## a-InZnO (In:Zn = 1:3), O atom (bonded to 2 In and 2 Zn; to 1 In and 2 Zn without the defect; 3.35 Å from the defect) at interstitial H (charge +1; as a hydroxyl; nearest metals Zn at 2.4 Å, Zn at 2.5 Å, In at 2.6 Å, In at 2.9 Å and Zn at 2.9 Å)
HSE06 on r2SCAN geometries results
remark: such values missed their lab check; a learned potential made the glass; includes a lasting rearrangement of the glass
¹⁷O QCC (C_Q): 3.11 MHz

## a-InGaO (In:Ga = 3:1), O atom (bonded to 2 In and 2 Ga at 1.82 to 2.38 Å), non-defective cell, melt-quench realization 8
HSE06 on r2SCAN geometries results
remark: such values missed their lab check; a learned potential made the glass
¹⁷O QCC (C_Q): 3.72 MHz

## a-InGaO (In:Ga = 1:5), O atom (bonded to 3 Ga; 3.61 Å from the defect) at an O vacancy with two H 3.9 and 4.1 Å away (charge 0; as two H on metals; the missing O was bonded to 3 Ga; the metals nearest to the vacant site are Ga at 2.1 Å, Ga at 2.1 Å, Ga at 2.8 Å, Ga at 2.9 Å and Ga at 2.9 Å)
r2SCAN meta-GGA results
remark: such values missed their lab check; a learned potential made the glass; includes a lasting rearrangement of the glass
¹⁷O QCC (C_Q): 6.18 MHz
electric field gradient asymmetry parameter: 0.48

## amorphous oxide with a metal composition of In:Ga:Zn = 3:2:1, O atom (bonded to 2 In and 1 Zn; to 2 In and 2 Zn without the defect; 1.91 Å from the defect) at an O vacancy (charge +2; the missing O was bonded to 2 In and 1 Ga; nearest metals Ga at 2.3 Å, In at 2.5 Å, In at 2.6 Å, Zn at 2.9 Å and In at 3.1 Å)
LAK on r2SCAN geometries results
remark: such values missed their lab check; a learned potential made the glass; the sign means little, as η is near 1
¹⁷O QCC (C_Q): -4.57 MHz

## amorphous oxide with a metal composition of In:Ga:Zn = 1:3:6, O atom (bonded to 1 In, 1 Ga and 2 Zn; 3.07 Å from the defect) at an O vacancy holding one H (charge -1; as H on metal; the missing O was bonded to 1 Ga and 2 Zn; nearest metals Ga at 1.8 Å, Zn at 1.9 Å, Zn at 2.5 Å, Ga at 2.9 Å and Zn at 3.4 Å)
HSE06 on r2SCAN geometries results
remark: such values missed their lab check; a learned potential made the glass; it may ionize in a larger cell; metals trap two of the electrons, and in HSE06 such forms are almost never as stable as charge +1
¹⁷O QCC (C_Q): -1.79 MHz

## amorphous In-Zn oxide (In:Zn = 2:1), O atom (bonded to 2 In and 1 Zn; 2.83 Å from the defect) at an O vacancy (charge 0; the missing O was bonded to 3 In and 1 Zn; nearest metals In at 1.2 Å, In at 2.2 Å, In at 2.4 Å, Zn at 2.6 Å and In at 3.6 Å)
LAK on r2SCAN geometries results
remark: such values missed their lab check; a learned potential made the glass; it may ionize in a larger cell
¹⁷O QCC (C_Q): 3.75 MHz

## amorphous Ga-Zn oxide (Ga:Zn = 2:1), O atom (bonded to 2 Ga and 1 Zn; 2.50 Å from the defect) at interstitial H (charge -1; as H on metal; nearest metals Zn at 1.6 Å, Ga at 1.8 Å, Ga at 2.9 Å, Zn at 3.1 Å and Zn at 3.2 Å)
LAK on r2SCAN geometries results
remark: such values missed their lab check; a learned potential made the glass; usually not the lowest form at this charge
¹⁷O QCC (C_Q): 5.38 MHz

## amorphous In2O3, O atom (bonded to 4 In at 2.11 to 2.24 Å), defect-free, quenched sample 7
r2SCAN meta-GGA results
remark: such values missed their lab check; a learned potential made the glass
¹⁷O QCC (C_Q): -1.37 MHz
electric field gradient asymmetry parameter: 0.81

## amorphous InGaZnO4 of low density (4.75 g/cm³), O atom (bonded to 2 In and 2 Zn; 2.70 Å from the defect) at an O vacancy holding two H (charge 0; as two H on metals; the missing O was bonded to 1 In and 3 Zn; nearest metals Zn at 1.8 Å, In at 1.9 Å, Zn at 2.0 Å, Zn at 3.2 Å and Zn at 3.2 Å)
LAK on r2SCAN geometries results
remark: such values missed their lab check; a learned potential made the glass; includes a lasting rearrangement of the glass
¹⁷O QCC (C_Q): 2.40 MHz

## a-GaZnO (Ga:Zn = 1:1), O atom (bonded to 2 Ga and 1 Zn; 2.86 Å from the defect) at an O vacancy (charge 0; the missing O was bonded to 2 Ga and 1 Zn; nearest metals Ga at 1.4 Å, Zn at 1.8 Å, Ga at 2.0 Å, Zn at 3.1 Å and Zn at 3.2 Å)
HSE06 on r2SCAN geometries results
remark: such values missed their lab check; a learned potential made the glass
¹⁷O QCC (C_Q): 4.25 MHz

## amorphous In-Zn oxide (In:Zn = 1:2), O atom (bonded to 1 In and 2 Zn; 3.83 Å from the defect) at interstitial H (charge +1; as a hydroxyl; nearest metals Zn at 2.5 Å, Zn at 2.5 Å, Zn at 2.7 Å, Zn at 2.7 Å and In at 2.8 Å)
r2SCAN meta-GGA results
remark: such values missed their lab check; a learned potential made the glass
¹⁷O QCC (C_Q): 4.31 MHz
electric field gradient asymmetry parameter: 0.10

## amorphous In-Ga-Zn oxide (In:Ga:Zn = 2:3:1), O atom (bonded to 1 In and 2 Ga; 3.21 Å from the defect) at an O vacancy (charge 0; the missing O was bonded to 1 In and 2 Ga; nearest metals In at 1.3 Å, Ga at 1.8 Å, Ga at 2.4 Å, In at 3.3 Å and Zn at 3.5 Å)
r2SCAN meta-GGA results
remark: such values missed their lab check; a learned potential made the glass
¹⁷O QCC (C_Q): 4.47 MHz
electric field gradient asymmetry parameter: 0.47

## a-InGaO (In:Ga = 2:1), O atom (bonded to 2 In and 1 Ga; to 3 In and 1 Ga without the defect; 1.81 Å from the defect) at interstitial H (charge -1; as a hydroxyl; nearest metals In at 2.4 Å, In at 2.5 Å, In at 2.5 Å, In at 2.9 Å and Ga at 3.2 Å)
HSE06 on r2SCAN geometries results
remark: such values missed their lab check; a learned potential made the glass; it may ionize in a larger cell; metals trap two of the electrons, and in HSE06 such forms are almost never as stable as charge +1; includes a lasting rearrangement of the glass
¹⁷O QCC (C_Q): 4.44 MHz

## a-InGaO (In:Ga = 1:1), O atom (bonded to 3 In and 1 Ga at 1.97 to 2.20 Å), non-defective cell, melt-quench realization 8
r2SCAN meta-GGA results
remark: such values missed their lab check; a learned potential made the glass
¹⁷O QCC (C_Q): -2.23 MHz
electric field gradient asymmetry parameter: 0.34

## amorphous oxide with a metal composition of In:Ga:Zn = 1:4:1, O atom (bonded to 3 In and 1 Ga; 3.69 Å from the defect) at an O vacancy (charge +2; the missing O was bonded to 1 In, 2 Ga and 1 Zn; nearest metals In at 2.4 Å, Ga at 2.5 Å, Zn at 2.7 Å, Ga at 2.8 Å and Zn at 3.2 Å)
HSE06 on r2SCAN geometries results
remark: such values missed their lab check; a learned potential made the glass; includes a lasting rearrangement of the glass
¹⁷O QCC (C_Q): 3.16 MHz

## amorphous oxide with a metal composition of In:Ga:Zn = 5:1:3, O atom (bonded to 2 In and 2 Zn; 2.92 Å from the defect) at interstitial H (charge -1; as H on metal; nearest metals In at 1.8 Å, In at 1.9 Å, Zn at 2.8 Å, Ga at 2.9 Å and Zn at 3.2 Å)
LAK on r2SCAN geometries results
remark: such values missed their lab check; a learned potential made the glass; usually not the lowest form at this charge; the sign means little, as η is near 1
¹⁷O QCC (C_Q): 2.31 MHz

## amorphous In-Ga oxide (In:Ga = 1:2), O atom (bonded to 2 In and 1 Ga; 2.47 Å from the defect) at an O vacancy (charge +2; the missing O was bonded to 2 In and 1 Ga; nearest metals Ga at 2.2 Å, In at 2.5 Å, Ga at 2.5 Å, In at 2.9 Å and In at 3.5 Å)
r2SCAN meta-GGA results
remark: such values missed their lab check; a learned potential made the glass
¹⁷O QCC (C_Q): 5.68 MHz
electric field gradient asymmetry parameter: 0.27

## amorphous oxide with a metal composition of In:Ga:Zn = 2:1:3, O atom (bonded to 1 In and 3 Zn; 2.24 Å from the defect) at an O vacancy holding one H (charge -1; as H on metal; the missing O was bonded to 3 In and 1 Zn; nearest metals In at 2.0 Å, Zn at 2.4 Å, In at 2.4 Å, In at 2.5 Å and Zn at 2.9 Å)
LAK on r2SCAN geometries results
remark: such values missed their lab check; a learned potential made the glass; metals trap two of the electrons, and in HSE06 such forms are almost never as stable as charge +1; includes a lasting rearrangement of the glass
¹⁷O QCC (C_Q): 2.64 MHz

## a-GaZnO (Ga:Zn = 5:1), O atom (bonded to 3 Ga and 1 Zn; 3.37 Å from the defect) at interstitial H (charge -1; as a hydroxyl; nearest metals Zn at 2.2 Å, Ga at 2.6 Å, Ga at 2.7 Å, Ga at 2.8 Å and Ga at 2.9 Å)
HSE06 on r2SCAN geometries results
remark: such values missed their lab check; a learned potential made the glass; metals trap two of the electrons; includes a lasting rearrangement of the glass
¹⁷O QCC (C_Q): -3.28 MHz

## a-GaZnO (Ga:Zn = 1:5), O atom (bonded to 4 Zn; 2.89 Å from the defect) at an O vacancy (charge 0; the missing O was bonded to 1 Ga and 2 Zn; nearest metals Ga at 1.5 Å, Zn at 1.5 Å, Zn at 1.8 Å, Ga at 3.1 Å and Zn at 3.2 Å)
LAK on r2SCAN geometries results
remark: such values missed their lab check; a learned potential made the glass
¹⁷O QCC (C_Q): 3.08 MHz

## amorphous oxide with a metal composition of In:Ga:Zn = 1:2:1, O atom (of a hydroxyl; neighbours Ga at 1.84 Å (which has 4 O), In at 2.11 Å (6 O); H at 1.002 Å; 1.0 Å from the defect) at an O vacancy holding two H (charge +2; as one H on metal and a hydroxyl; the missing O was bonded to 1 In, 1 Ga and 1 Zn; nearest metals Zn at 1.9 Å, Ga at 2.1 Å, In at 2.9 Å, Ga at 3.3 Å and Ga at 3.3 Å)
r2SCAN meta-GGA results
remark: such values missed their lab check; a learned potential made the glass; the sign means little, as η is near 1
¹⁷O QCC (C_Q): 5.54 MHz
electric field gradient asymmetry parameter: 0.85

## amorphous In-Zn oxide (In:Zn = 1:5), O atom (bonded to 1 In and 3 Zn; 3.33 Å from the defect) at two interstitial H from a split H2 (charge 0; as one H on metal and a hydroxyl; the metals nearest to either H are Zn at 1.6 Å, Zn at 2.4 Å, Zn at 2.5 Å, In at 2.6 Å and In at 2.7 Å)
HSE06 on r2SCAN geometries results
remark: such values missed their lab check; a learned potential made the glass; includes a lasting rearrangement of the glass
¹⁷O QCC (C_Q): -2.11 MHz

## amorphous oxide with a metal composition of In:Ga:Zn = 3:1:1, O atom (bonded to 2 In and 1 Zn; to 2 In and 2 Zn without the defect; 3.00 Å from the defect) at an O vacancy holding one H (charge -1; as H on metal; the missing O was bonded to 2 In and 2 Zn; nearest metals Zn at 1.7 Å, In at 2.2 Å, Zn at 2.3 Å, In at 2.6 Å and Zn at 3.7 Å)
HSE06 on r2SCAN geometries results
remark: such values missed their lab check; a learned potential made the glass; it may ionize in a larger cell; metals trap two of the electrons, and in HSE06 such forms are almost never as stable as charge +1
¹⁷O QCC (C_Q): 4.62 MHz

## a-Ga2O3, O atom (bonded to 3 Ga; 3.10 Å from the defect) at an O vacancy with one H 3.0 Å away (charge -1; as H on metal; the missing O was bonded to 3 Ga; the metals nearest to the vacant site are Ga at 1.0 Å, Ga at 1.8 Å, Ga at 2.5 Å, Ga at 3.0 Å and Ga at 3.2 Å)
HSE06 on r2SCAN geometries results
remark: such values missed their lab check; a learned potential made the glass; metals trap two of the electrons; includes a lasting rearrangement of the glass
¹⁷O QCC (C_Q): 3.57 MHz